First-principles data

Q: What does DFT-PBEsol give for SnGeIn₄Se₈ in R3m?
A: The density of electronic states g(E) within roughly 0.4 eV on either side of the Fermi level is 0.270 states/eV per atom.

Q: What does DFT-PBEsol give for the hcp barium metal (101̄0) surface (film 3.8 angstroms in thickness)?
A: The average nearest-neighbor distance ⟨dNN⟩ is 4.336 Å, the film thickness (nucleus to nucleus) is 1.263 Å and the shortest interatomic distance is 4.336 Å.

Task: estimate the DFT-HSE06 result for Sc substituting for Ni in NiTa2O6 in P42/mnm (1 in 4).
Answer: computed widest gap in the density of states around EF 3.518 eV, computed energy gap between occupied and unoccupied states 0.000 eV, total spin magnetic moment of the cell 5 μ_B and max. atomic spin moment ms 1.732 μ_B

Task: estimate the PBEsol+DMFT result for Ti₂AgAu₃Ga₂ in P4mm.
Answer: long-time d-shell moment in the paramagnet (maximum over sites) 0.553 μ_B, largest instantaneous d-electron local moment 1.720 μ_B and ratio of the quasiparticle effective mass to the band mass 1.430

Q: What does DFT-r2SCAN give for a neutral Hf-on-Pd antisite in HfPd2In in P4/mmm (32-atom cell)?
A: The average nearest-neighbor outward relaxation at the defect site is 0.079 Å and the largest atomic shift in the host crystal is 0.208 Å.

Q: What does DFT-r2SCAN give for the Pd₂Te₂SeS (100) surface in P2₁ (film 18.3 angstroms in thickness)?
A: The density of electronic states g(E) within roughly 0.2 eV on either side of the Fermi level is 0.304 states/eV per atom.

Task: estimate the PBEsol+SOC result for the Hf₂VPt (110) surface in P4/mmm (film 9.2 angstroms in thickness) (remark: doubtful: the run may have ended in a false, metastable or unconverged electronic or spin state).
Answer: density of electronic states g(E) within roughly 0.2 eV on either side of the Fermi level 1.438 states/eV per atom and max. atomic spin moment ms 0.001 μ_B

Q: What does r2SCAN+SOC give for the Sr₂Cu (101) surface in I4/mcm (film 12.9 angstroms in thickness)?
A: The E_vac − EF is 2.51 eV.

Task: estimate the DFT-r2SCAN result for K incorporated on the Ca sublattice (KCa) in ilmenite-type calcium tin oxide (substitution level 1/6).
Answer: total spin magnetic moment of the cell 1 μ_B and max. atomic spin moment ms 0.215 μ_B

Q: What does r2SCAN+D3(BJ) give for AlInGa₄Te₃S₃ in Cm?
A: The mixing energy relative to In₂Ga₄Te₃S₃ and Al₂Ga₄Te₃S₃ in the Cm structure is -14.58 meV atom⁻¹.

Q: What does r2SCAN+SOC give for the Ba₄SrZn₅ (101) surface in P4/mmm (film 11.6 angstroms in thickness)?
A: The computed energy band gap is 0.00 eV.

Task: estimate the optB86b-vdW result for HfPt₂S₃Se₃ in Cm (remark: doubtful: it includes the strain energy of another functional's geometry).
Answer: E_f -0.74 eV per atom